First-principles data

triclinic C18H12CuKN2O2 (P-1, No. 2) / r²SCAN+rVV10 / electron band mass 6.80 m_0
orthorhombic Au3AgMg2Y3 (Amm2, No. 38) / r²SCAN / Mg-site V_zz 0.34 ×10²¹ V/m² / asymmetry parameter of the electric field gradient at Mg 0.47 / absolute value of eQV_zz/h at the magnesium nucleus 1.62 MHz / highest ν_NQR(Mg) 0.466 MHz / Ag-site V_zz -3.20 ×10²¹ V/m² / asymmetry parameter of the electric field gradient at Ag 0.87
hexagonal GaZnSc (P6_3mc, No. 186) / r²SCAN / real part ε_1 of the complex permittivity for 633 nm light -4.0 / imaginary dielectric function ε_2(633 nm) 21
orthorhombic SnCuYSeS2 (Cmcm, No. 63) / r²SCAN / average volume per atom 22 Å³ per atom
cubic Al7Au16Zr6 (Fm-3m, No. 225) / r²SCAN / C11 217 GPa / C12 106 GPa / C44 62.1 GPa
monoclinic RuGd2NaO6 (P2_1/c, No. 14) / r²SCAN / electron occupation of the 2p subshell per oxygen atom 4.9 / band center ε_2p − E_VBM of occupied O states -2.59 eV
trigonal RuCaCs2H6 (P-3m1, No. 164) / r²SCAN / convex hull distance ΔE_hull 68 meV atom⁻¹ / E_coh per atom 2.78 eV/atom / crystal density 3.32 g/cm³
Tl3OsBr2Cl6 (C2/m) / r²SCAN+rVV10 / convex hull distance ΔE_hull 92 meV atom⁻¹ / E_coh per atom 3.05 eV/atom / crystal density 5.47 g/cm³ / E_form (SOC) -0.800 eV/atom